First-principles data

When a magnesium–hydrogen defect pair (Mg_Al–H_i) in theta-Al2O3 (charge +1, spin 1/2, on the Al site with 6 O at a mean 1.93 Å, about C1 symmetry, nucleus: O with 2 Al at 1.83 to 1.98 Å and 1 Mg at 2.11 Å, with the most spin) is calculated with DFT-HSE06 (remark: HSE06, which gave the structure, may spread the hole too far), the site-projected net spin of p character (PAW sphere) is 0.645 electrons. When Be on Si's site next to P on C's site in 4H-SiC in P63mc (4H polytype, charge 0, spin 1/2, on the hexagonal site of Si and the quasi-cubic site of C, about C1 symmetry, nucleus: Be with 3 C at 1.81 to 1.85 Å and 1 P at 2.12 Å, part of the defect, 2.12 Å from the atom with the most spin) is calculated with DFT-HSE06, the site-projected net spin of p character (PAW sphere) is 0.023 electrons.